DFT results

- MoPt2 (space group Immm), -1% uniaxial strain parallel to [100]: MEAM (force field) (remark: without LO-TO splitting) highest-frequency Γ mode without LO–TO splitting 205 cm-1
- NaAuBaSe2 (space group P2/c): MACE-MPA-0 (machine-learned potential) (remark: without LO-TO splitting) highest-frequency Γ mode without LO–TO splitting 224 cm-1
- B4N2AsP (space group Pm), P = 4.5 GPa: SevenNet-0 (machine-learned potential) (remark: doubtful: it relaxed to a cell whose proportions differ from the given one's by over 8%; without LO-TO splitting) highest-frequency Γ mode without LO–TO splitting 1103 cm-1
- rock-salt PbSe (space group Fm-3m), -3.6% uniaxial strain along [111], other dimensions held: r²SCAN (remark: without LO-TO splitting) highest-frequency Γ mode without LO–TO splitting 60 cm-1 [experiment: unstrained PbSe (Fm-3m): zone-centre TO phonon = 5.4 meV (far-infrared reflection)]
- Ni2Ge (space group P6_3/mmc), -1% biaxial strain parallel to (0001): HSE (remark: without LO-TO splitting) highest-frequency Γ mode without LO–TO splitting 315 cm-1
- Ba2PbF6 (space group Immm): GGA-PBEsol (remark: without LO-TO splitting) highest-frequency Γ mode without LO–TO splitting 308 cm-1
- ordered AlI0.5Br0.5 (space group C2/m), same cell size and shape as Ga2IBr: rVV10 (remark: without LO-TO splitting) highest-frequency Γ mode without LO–TO splitting 508 cm-1
- PdSe2I6 (space group P-1), P = 4 GPa: HSE06+D3 (remark: without LO-TO splitting) highest-frequency Γ mode without LO–TO splitting 254 cm-1
- Bi4Te3S3 (space group Pmn21): r2SCAN+D3(BJ) (remark: without LO-TO splitting) highest-frequency Γ mode without LO–TO splitting 280 cm-1
- CaPb2SnTe4 (space group P2/m), -1.2% uniaxial strain parallel to [001]: r²SCAN (remark: without LO-TO splitting) highest-frequency Γ mode without LO–TO splitting 168 cm-1
- MnGaGe (space group P4/nmm): r²SCAN (remark: without LO-TO splitting) highest-frequency Γ mode without LO–TO splitting 256 cm-1
- ordered Mg0.25Hg0.5Zn0.25Se (space group R3m): PET-OMAD-S (machine-learned potential) (remark: without LO-TO splitting) highest-frequency Γ mode without LO–TO splitting 290 cm-1